First-principles data

r²SCAN+rVV10 run on clean Si(111)-2×2 with adatoms, reaction GeH3Cl(g) → GeH3* + Cl* (dissociative adsorption; GeH3 goes to the Si rest atom and Cl to the Si adatom) at an adatom and the nearest rest atom (bare Si and bare Si), 1.54 nm² cell finished: d_Ge-Si (new bond, final state) = 2.38 angstrom, d_Cl-Si (new bond, final state) = 2.07 angstrom